{"compound": "CoNiPd2", "space_group": "P-1, No. 2", "method": "DFT (r2SCAN)", "shortest Co–Ni bond length [angstrom]": 2.41, "shortest Ni–Pd bond length [angstrom]": 2.59}
{"compound": "Ba3MgSn", "space_group": "P21/c, No. 14", "method": "DFT (r2SCAN)", "shortest Mg–Sn bond length [angstrom]": 3.04, "shortest Ba–Sn bond length [angstrom]": 3.54}